At the rev-vdW-DF2 level, the reaction TaHCp2* → TaCp2* + H* on N-terminated ε-TaN(10-11) (remark: this method missed its lab check; an adsorbate's ring lies on the surface, and has nearly left its metal) shows an activation barrier from the adsorbed reactant of 0.48 eV.

At the r2SCAN+rVV10//rev-vdW-DF2 level, the reaction Si2H6* → SiH3SiH2* + H* on Si-terminated CoSi2(111) precovered with 2.7 (Cp) per nm² (1.49 nm² cell) (remark: the same calculation in rev-vdW-DF2 missed its lab check on clean surfaces' barriers; the barrier may be far too high, as the path may not begin at the reactant's lowest pose; the layer rearranges into a higher form than its reference, and a lower one may exist; the search may have missed a lower arrangement of the layer; DFT didn't follow the whole path) shows an activation barrier from the adsorbed reactant of 1.09 eV and an energy of the transition state relative to the gas-phase reactant of 0.72 eV.

According to r2SCAN+rVV10//rev-vdW-DF2, the reaction CCHC(O)O* → CHC* + CO2* on Pt(111) (remark: the same calculation in rev-vdW-DF2 missed its lab check) has an activation barrier from the adsorbed reactant of 1.10 eV.

According to r2SCAN+rVV10//rev-vdW-DF2, the surface reaction PH(ads) → H(ads) + P(ads) on Al-terminated NiAl(100) (remark: the same calculation in rev-vdW-DF2 missed its lab check) has an activation barrier from the adsorbed reactant of 0.88 eV.